Computed values

Task: estimate the DFT-LDA result for an orthorhombic NaLiTe(010) slab (space group Pnma, no. 62) (9.1 Å slab).
Answer: valence band maximum below the vacuum level 4.73 eV

Q: What does DFT (PBEsol) give for the (100) surface of Na2MgSnSe4 (space group I-4) (13.8 Å film)?
A: The valence band maximum below the vacuum level is 5.77 eV.

Q: What does HSE06+D3 give for a 2D sheet of orthorhombic GaSBr (space group Pmn2_1, no. 31) (layer number N = 1)?
A: The valence band maximum below the vacuum level is 7.56 eV.

Q: What does DFT (PBEsol) give for the (100) surface of NaO2Cl (space group C2/c) (14.5 Å film)?
A: The valence band maximum below the vacuum level is 5.21 eV.

Task: estimate the vdW-DF3-opt1 result for a hexagonal Cs3AuO(10-10) slab (space group P6_3/mmc, no. 194) (13.4 Å slab).
Answer: valence band maximum below the vacuum level 3.19 eV

Q: What does HSE06 hybrid DFT give for a rhombohedral Ga4BAs3Sb2(11-20) slab (space group R3m, no. 160) (4.0 Å slab)?
A: The valence band maximum below the vacuum level is 5.52 eV.

Task: estimate the DFT-LDA result for the (010) surface of Ca5As4P4 (space group C2/m) (18.1 Å film).
Answer: valence band maximum below the vacuum level 3.85 eV

Q: What does DFT (PBEsol) give for a tetragonal MgZn2Se3(100) slab (space group I-4m2, no. 119) (8.1 Å slab)?
A: The valence band maximum below the vacuum level is 5.90 eV.